DFT results

| crystal | space group | system | method | remark | orientationally averaged effective hole mass (harmonic average) [m₀] | energy relative to the unstrained structure [meV/atom] |
|---|---|---|---|---|---|---|
| Ba4HfZrTi2O12 | Amm2 | +2% equibiaxial strain in (100), other strain components zero | PBE | doubtful | 1.421 | 10.12 |